Computed values

With r²SCAN, we obtain for YInO2 (No. 160) a magnetic moment of 0.0 Bohr magnetons per atom.

With r2SCAN+rVV10, we obtain for PaSiTe (No. 139) a magnetic moment of 0.0 Bohr magnetons per atom.

Calculations on RuGa2Al (No. 136) with r²SCAN yield a magnetic moment of 0.0 Bohr magnetons per atom.

With r²SCAN, we obtain for Cu3SiTe3 (No. 162) a magnetic moment of 0.0 Bohr magnetons per atom.

With r2SCAN+U, we obtain for Ni2PtO4 (Cmmm) a magnetic moment of 0.0 Bohr magnetons per atom.

With r2SCAN+rVV10, we obtain for Li5Nb5Rh5Tl2In3 (R3m) a magnetic moment of 0.0 Bohr magnetons per atom.

With r2SCANh, we obtain for pyrite-type ZnO2 a magnetic moment of 0.0 Bohr magnetons per atom.

Calculations on NaAsP2S6 (P1) with r2SCANh yield a magnetic moment of 0.0 Bohr magnetons per atom.

With r2SCAN+rVV10, we obtain for BaLaZrTiN4 (No. 99) a magnetic moment of 0.0 Bohr magnetons per atom.

Calculations on Hf3InB4 (No. 187) with r²SCAN yield a magnetic moment of 0.0 Bohr magnetons per atom.

With r2SCAN+rVV10, we obtain for HfZrCl8 (No. 9) a magnetic moment of 0.0 Bohr magnetons per atom.

With r²SCAN, we obtain for Li2Zn3GeP4 (No. 121) a magnetic moment of 0.0 Bohr magnetons per atom.